Calculated properties

[DFT (PBEsol)] AuAgSr4O4F2 [C2/m, monoclinic]: volume per atom = 18.9 Å^3/atom
[DFT (PBEsol)] GdAl2 [P6/mmm]: N(E) within ~0.4 eV of E_F = 0.549 states/eV per atom, degree of spin polarisation around E_F = -31.28 %, highest spin moment of any atom = 6.840 μ_B
[DFT (PBEsol)] Pb2Ag4Se3S3 [Cm, monoclinic], SL with (m, n) = (1, 1): crystallographic density D_x = 6.239 g cm⁻³, mean nearest-neighbour distance = 2.520 Å, unit-cell parameter a = 7.201 Å, b lattice parameter = 12.62 Å, unit-cell edge length c = 6.905 Å, cell angle beta (conventional cell) = 90.29 deg
[r2SCAN meta-GGA] SnNb2SiAs2 [P-4m2, tetragonal], SL with (m, n) = (1, 1): N(E) within ~0.4 eV of E_F = 0.267 states/eV per atom
[DFT (PBEsol)] Al3CuAg2W2 [P4mm, tetragonal]: volume per atom = 15.0 Å^3/atom
[vdW-DF-cx] RuCoCuAl [P4mm] (remark: doubtful: it includes the strain energy of another functional's geometry): enthalpy of formation = -0.06 eV per atom
[r2SCAN meta-GGA] Ag4Mg6SrBa [Pmma, orthorhombic], SL with (m, n) = (2, 2): enthalpy of formation = -0.19 eV per atom
[PET-MAD-S 1.6 (machine-learned potential)] Mg4Ta2Pd3Pt3 [P4/mmm], 1 + 1 superlattice: elastic stiffness coefficient c44 = 78.33 GPa, isotropic Poisson ratio (VRH) = 0.311, polycrystalline longitudinal sound velocity = 4.040 km/s, transverse sound velocity v_t of the polycrystalline aggregate = 2.115 km/s, θ_D from elastic constants = 280.5 K
[PBEsol+DMFT] CuNiLaSi2 [P4/nmm, tetragonal]: max. long-lived d moment (PM state) = 0.044 μ_B, largest equal-time local magnetic moment of any d shell = 0.991 μ_B, quasiparticle mass enhancement = 1.061
[AM05] IrGe [Pnma, orthorhombic]: N(E) within ~0.4 eV of E_F = 0.513 states/eV per atom
[HSEsol] InNbO4 [P21212]: calculated bandgap energy = 3.75 eV
[HSE06 hybrid DFT] CoScBC [Pmm2, orthorhombic], SL with (m, n) = (1, 1): calculated bandgap energy = 0.00 eV